Simulation summary

At the PBE level, a (110)-oriented surface of MoWSi4 (P4/mmm) (4.5 Å thick) shows a mean density of states in a window of roughly ±0.2 eV centred on E_F of 0.704 states/eV per atom.
According to r2SCAN, a (100)-oriented surface of Ni2Fe (I4/mmm) (6.3 Å thick) (remark: doubtful: it includes the strain energy of another functional's geometry) has a γ_surf of 2.50 J/m^2.
At the PET-OMAD-S (machine-learned potential) level, NiAs-type ZrTe (P63/mmc) shows an E_f of -0.92 eV/atom.
According to PBEsol, a (101)-oriented surface of θ-CuAl2 (9.5 Å thick) (remark: doubtful: it includes the strain energy of another functional's geometry) has a γ_surf of 1.34 J/m^2.
According to LAK, the neutral S_i defect in Cd5S2SeTe2 (Cm) (30-atom simulation cell, with respect to the elemental phases) (remark: doubtful: it includes the strain energy of another functional's geometry) has a ΔE_f of 1.29 eV.
At the MACE-MPA-0 (machine-learned potential) level, NiPdGeSi (Pmn2_1) shows an atomic volume of 14.3 Å3/atom.
According to LDA, the (110) surface of TiCrN2 (P4/mmm) (8.3 Å film) has a net magnetization of 0.57 Bohr magnetons per atom.
At the PBEsol level, the neutral V_O defect (next to 1 Cu) in AlInCu2O4 (R-3m) (32-atom simulation cell, with respect to the elemental phases) shows a ΔE_f of 3.73 eV.
According to r2SCAN, a (100)-oriented surface of NiHfSi2 (Pmn2_1) (3.8 Å thick) (remark: doubtful: it includes the strain energy of another functional's geometry) has a γ_surf of 1.56 J/m^2.
At the PBE+D3(BJ) level, the (110) surface of Cu (Fm-3m) (13.9 Å film) (remark: doubtful: it includes the strain energy of another functional's geometry) shows a γ_surf of 2.45 J/m^2. In experiments on Cu (Fm-3m), the mean surface energy is 1.73 J/m² (at high temperature, in vacuum or inert gas, zero creep).
According to LDA, the (001) surface of B20 MnSi (P213) (8.9 Å film) has a net magnetization of 0.73 Bohr magnetons per atom.
According to r2SCAN, the neutral V_Mo defect in MoMnO4 (P2/c) (periodic cell with 24 atoms) (remark: not the ground state) has a total magnetization of the cell of 14 Bohr magnetons and a largest on-site spin moment of 2.860 Bohr magnetons.
At the LDA level, a (11-20)-oriented surface of ZnMgO2 (P3m1) (9.8 Å thick) shows a CBM depth below vacuum of 4.12 eV.
According to PET-OMat-S (machine-learned potential), Hf4Se3S5 (Cm) (remark: doubtful: it includes the strain energy of another functional's geometry) has an E_f of -1.48 eV/atom.
At the WC level, NiPt2Pd (Pmmm) shows a mean density of states in a window of roughly ±0.2 eV centred on E_F of 1.625 states/eV per atom, an average Fermi velocity of 2.672 10⁵ m/s, an electron spin polarization in an energy window around E_F of -34.47 % and a largest on-site spin moment of 0.809 Bohr magnetons.
At the LDA level, a (010)-oriented surface of GaAlAs2 (Cm) (4.0 Å thick) shows a CBM depth below vacuum of 3.98 eV.